{"compound": "Au1 K1 N4 O12", "space_group": "P2_1/c, monoclinic", "method": "DFT-r2SCAN", "average Bader charge of K [e]": 0.91, "average Bader charge of Au [e]": 1.32, "average Bader charge of N [e]": 0.90, "average Bader charge of O [e]": -0.49}
{"compound": "CsAgThTe3", "space_group": "Cmcm", "method": "r2SCAN+rVV10", "average Bader charge of Cs [e]": 0.78, "average Bader charge of Ag [e]": 0.02, "average Bader charge of Th [e]": 2.05, "average Bader charge of Te [e]": -0.95}
{"compound": "Hf5 Sn3 Zn1", "space_group": "P6_3/mcm, hexagonal", "method": "DFT-r2SCAN", "average Bader charge of Hf [e]": 1.13, "average Bader charge of Zn [e]": -1.13, "average Bader charge of Sn [e]": -1.51}
{"compound": "La2 O11 Ti4", "space_group": "C2/c, monoclinic", "method": "DFT-r2SCAN", "average Bader charge of La [e]": 2.25, "average Bader charge of Ti [e]": 2.30, "average Bader charge of O [e]": -1.25}
{"compound": "Mg1 S3 Zr1", "space_group": "P2_1/m, monoclinic", "method": "DFT-r2SCAN", "average Bader charge of Mg [e]": 1.70, "average Bader charge of Zr [e]": 2.20, "average Bader charge of S [e]": -1.30}
{"compound": "C10H13BrO4S", "space_group": "P-1, triclinic", "method": "r2SCAN+rVV10", "average Bader charge of C [e]": 0.17, "average Bader charge of H [e]": 0.07, "average Bader charge of O [e]": -1.28, "average Bader charge of S [e]": 2.58, "average Bader charge of Br [e]": -0.13}
{"compound": "As1 Ba1 P1 Rh2", "space_group": "I4mm, tetragonal", "method": "DFT-r2SCAN", "average Bader charge of Ba [e]": 1.30, "average Bader charge of Rh [e]": -0.21, "average Bader charge of As [e]": -0.43, "average Bader charge of P [e]": -0.43}
{"compound": "RbCaInCl6", "space_group": "P-31c", "method": "r2SCAN+rVV10", "average Bader charge of Rb [e]": 0.89, "average Bader charge of Ca [e]": 1.60, "average Bader charge of In [e]": 1.76, "average Bader charge of Cl [e]": -0.71}
{"compound": "Ba1 Pd1", "space_group": "P6_3/mmc, hexagonal", "method": "DFT-r2SCAN", "average Bader charge of Ba [e]": 1.12, "average Bader charge of Pd [e]": -1.12}
{"compound": "Ac2PuH8", "space_group": "Immm", "method": "DFT-r2SCAN", "average Bader charge of Ac [e]": 1.94, "average Bader charge of Pu [e]": 1.56, "average Bader charge of H [e]": -0.68}
{"compound": "Cu2 In2 Mg1", "space_group": "P-3m1, trigonal", "method": "DFT-r2SCAN", "average Bader charge of Mg [e]": 1.56, "average Bader charge of Cu [e]": -0.76, "average Bader charge of In [e]": -0.02}
{"compound": "Ir1 Pd3 Y4", "space_group": "Pmm2, orthorhombic", "method": "DFT-r2SCAN", "average Bader charge of Y [e]": 1.66, "average Bader charge of Ir [e]": -2.01, "average Bader charge of Pd [e]": -1.54}